{"formula": "Bi3Ir4SbSe4", "sg": "R3, no. 146", "xc": "HSE06", "calculated bandgap [eV]": 1.31}